Calculated properties

At the r2SCAN+D3(BJ) level, Sr10N4SeS3 (No. 1) ((010)-plane biaxial strain: -3%) shows a hole mass (harmonic mean over directions) of 1.611 m_e, an energy relative to the unstrained cell of 15.85 meV/atom and a mean in-plane stress, positive in tension of -3.478 GPa.
At the r²SCAN level, BaSrCa2Zn4Si4 (No. 12) shows a formation energy of -0.5 eV per atom.
At the r²SCAN level, Sr2UPbO6 (No. 225) shows a lowest optical phonon at the zone centre (negative if imaginary) of -220.0 cm⁻¹.
At the HSE level, Ta5WNb6 (No. 71) shows a calculated band gap of 0.0 eV.
According to rVV10, La2GeBr2 (No. 166) has a volume of 34 Å³ per atom.
According to GGA-PBEsol, MgMnSi (P4/nmm) has an elastic constant C13 of 58.28 GPa, an elastic constant C33 of 180.2 GPa, an elastic constant C44 of 51.22 GPa, a largest spin moment on one atom of 1.808 μB, a magnetocrystalline anisotropy (positive for an easy axis) of 0.078 meV/atom and a magnetocrystalline anisotropy per volume (positive for an easy axis) of 0.830 MJ/m³.
According to r²SCAN, HfZrPt2Pd4 (No. 123) ((110)-plane biaxial strain: -0.8%) (remark: doubtful: the average over energy may be far from the value at the Fermi level itself, and can even change the other way) has a density of states within about 0.2 eV of the Fermi level of 0.237 states/eV per atom.
According to HSE, ZnN6 (No. 5) (at 4 GPa) has a calculated smallest direct gap of 4.205 eV and a median energy of the optical transitions of 7.121 eV.
According to OFR2, YCuZnIn2 (No. 107) has a density of states within about 0.2 eV of the Fermi level of 0.409 states/eV per atom.
At the r²SCAN level, Rb2CuPo2 (No. 72) shows a volume of 40 Å³ per atom.
At the r²SCAN level, Ti2V4MoWGe4 (No. 8) shows a density of states within about 0.4 eV of the Fermi level of 0.637 states/eV per atom.
According to PET-OMAD-S (machine-learned potential), CaAl2Sb2 (R-3m) has a bulk modulus of 48 GPa.
According to GGA-PBEsol, MnCo2PtNi4 (No. 123) has a bulk modulus of 211 GPa.
According to GGA-PBEsol, MgS (No. 160) has an elastic Debye temperature of 349.4 K.
At the PET-OMat-S (machine-learned potential) level, MgNbVO6 (No. 8) shows a bulk modulus of 91 GPa.
According to r2SCAN+D3(BJ), TaSn3S2Se6 (No. 156) has a volume of 24 Å³ per atom.